Simulation summary

Crystal	Symmetry	Functional	Result
Al1 F19 H20 Mg5 O21 Zn14(101) slab	P1	DFT (r2SCAN)	surface energy γ 0.73 J/m^2
Ru2 Th1 Y1	Amm2	DFT (r2SCAN)	E_f -0.30 eV atom⁻¹